Calculated properties

1. δ-Cr, Mo_Cr defect (14-fold site), 1 of 32 replaced: GGA-PBEsol density of states within about 0.4 eV of the Fermi level 0.825 states/eV per atom
2. Ga2TeSe in P63mc, sheet, 2 layers: r²SCAN (remark: doubtful) electron affinity 4.38 eV